According to r2SCAN shifted to the HSE06 gap, Wadsley–Roth Nb9O21(PO4) (I-4) has a direct absorption onset at α = 1 μm⁻¹ of 4.26 eV, a theoretical optical absorption onset relative to Eg of 0.57 eV, a direct absorption onset at α = 10 μm⁻¹ of 4.62 eV, a direct absorption coefficient at 589 nm of 0.00 per μm and a theoretical maximum power conversion efficiency of a 0.5 μm thick solar cell from direct absorption of 0.0 %.